crystal  space group  case  functional  remark  result
MgAu$_{2}$Ga  Fm$\bar{3}$m  +0.8% biaxial strain in the (001) plane  mBEEF  -  DOS within ~0.2 eV of E$_{F}$ 0.258 states/eV per atom; ⟨v$_{F}$⟩ 12.33 10⁵ m/s
LiNbIrIn  F$\bar{4}$3m  -  PBEsol  without LO-TO splitting  top zone-centre optical mode 414 cm⁻¹